Simulation summary

HSE06 predicts that a defect pair of a Cl dopant on a C site and a vanadium dopant on a Si site in 4H-SiC (4H polytype, charge 0, spin 1, on the quasi-cubic site of C and the quasi-cubic site of Si, about Cs symmetry, nucleus: Si with 4 C at 1.84 to 1.90 Å, 3.17 Å from the atom with the most spin, mean of 2 alike) (remark: the isotropic part lacks core polarization) has an isotropic ²⁹Si hyperfine coupling a of -6.36 MHz and an axial ²⁹Si hyperfine coupling b (A∥ = a + 2b) of -0.60 MHz.
r2SCAN on HSE06 geometries gives the (Se_{Si} + Se_{Si}) complex in Si-I (charge +1, spin 1/2, about D3d symmetry, nucleus: Si with 4 Si at 2.35 to 2.36 Å, 4.41 Å from the atom with the most spin, mean of 6 alike) (remark: probably depends on the cell's size; sensitive to the k-mesh; the isotropic part lacks core polarization) an isotropic ²⁹Si hyperfine coupling a of -8.23 MHz and an axial ²⁹Si hyperfine coupling b (A∥ = a + 2b) of 0.06 MHz.
PBEsol on HSE06 geometries gives the (Hf_{Si} + Va_{N}) complex in β-Si3N4 (charge -2, spin 1/2, on the N site with 3 Si at a mean 1.74 Å, about Cs symmetry, nucleus: Si with 3 N at 1.80 to 1.82 Å, 2.62 Å from the atom with the most spin, mean of 2 alike) (remark: the isotropic part lacks core polarization) an isotropic ²⁹Si hyperfine coupling a of 42.5 MHz and an axial ²⁹Si hyperfine coupling b (A∥ = a + 2b) of -4.53 MHz.
r2SCAN on HSE06 geometries gives the (Al_{Si} + Na_{i}) complex in α-quartz SiO2 [P3221] (charge -1, spin 1/2, about C1 symmetry, nucleus: Si with 4 O at 1.65 to 1.78 Å, with the most spin) (remark: this charge is never the stable one; the isotropic part lacks core polarization) an isotropic ²⁹Si hyperfine coupling a of -1035 MHz and an axial ²⁹Si hyperfine coupling b (A∥ = a + 2b) of -41.2 MHz.
DD-PBE0 on HSE06 geometries predicts that interstitial W in zinc-blende SiGe [F-43m] (an ordered alloy, charge +1, spin 1/2, about C3v symmetry, nucleus: Si with 4 Ge at 2.39 to 2.41 Å, 4.6 Å from the atom with the most spin, mean of 6 alike) (remark: sensitive to the k-mesh; the isotropic part lacks core polarization) has an isotropic ²⁹Si hyperfine coupling a of 3.08 MHz and an axial ²⁹Si hyperfine coupling b (A∥ = a + 2b) of 0.27 MHz.
PBEsol on HSE06 geometries predicts that the Ni_{Hf} defect in hafnon (HfSiO4) (charge -2, spin 1, about C2v symmetry, nucleus: Si with 4 O at 1.61 to 1.63 Å, 2.71 Å from the atom with the most spin) (remark: the isotropic part lacks core polarization) has an isotropic ²⁹Si hyperfine coupling a of 2.60 MHz and an axial ²⁹Si hyperfine coupling b (A∥ = a + 2b) of -0.57 MHz.
DD-PBE0 on HSE06 geometries predicts that the (B_{Si} + N_{O}) complex in sinoite (Si2N2O) (charge 0, spin 1, about C1 symmetry, nucleus: Si with 4 N at 1.70 to 1.80 Å, 1.8 Å from the atom with the most spin) (remark: the isotropic part lacks core polarization) has an isotropic ²⁹Si hyperfine coupling a of 22.7 MHz and an axial ²⁹Si hyperfine coupling b (A∥ = a + 2b) of -0.46 MHz.